formula  system  method  remark  result
low-density amorphous InGaZnO$_{4}$ (5.24 g/cm³)  O atom (neighbours Ga at 1.84 Å (which has 4 O), In at 2.11 Å (5 O), In at 2.12 Å (4 O); 2.98 Å from the defect) at an O vacancy (charge +2; the missing O was bonded to 2 In and 2 Zn; nearest metals Zn at 2.3 Å, In at 2.5 Å, Zn at 3.1 Å, Ga at 3.3 Å and In at 3.3 Å), smeared by 1 eV, energy axis anchored to the peak position measured for ZnO  LAK with a full core hole on r²SCAN geometries  not checked against measurements; a learned potential made the glass  absolute height of the 1st of 3 peaks in the oxygen K-edge absorption spectrum 0.79 Mb; oxygen K-edge photoabsorption cross section at peak 2 of 3 1.14 Mb; O K-edge XANES intensity at the top of peak 3 of 3 (as a cross section) 0.43 Mb
SF$_{6}$ on α-cristobalite SiO$_{2}$(101) with 4.9 single silanols per nm²  associative (non-dissociative) adsorption at 0.61 nm⁻²  r²SCAN+rVV10  this method missed its lab check  adsorption energy, defined as E(adsorbate/surface) − E(surface) − E(free adsorbate) -0.30 eV
monoclinic HfO$_{2}$  point defect Ni$_\text{i}$, charge +3, spin 1/2, about C1 symmetry, nucleus: Hf with 7 O at 2.02 to 2.23 Å and 1 Ni at 2.56 Å, 2.56 Å from the atom with the most spin  r²SCAN on HSE06 geometries  hardly checked against measurements for such a metal; the isotropic part lacks core polarization  ¹⁷⁷Hf Fermi contact hyperfine interaction -3.33 MHz; axial part (A∥ − A$_{iso}$)/2 of the ¹⁷⁷Hf hyperfine tensor -0.42 MHz
atomic H adsorbed on Ru(0001) precovered with 10.1 O per nm²  1.59 nm² cell  optB88-vdW//rev-vdW-DF2  the same calculation in rev-vdW-DF2 missed its lab check on clean surfaces; the clean surface's cell may differ in width  adsorption energy penalty vs. the clean surface (positive = weaker binding) 0.31 eV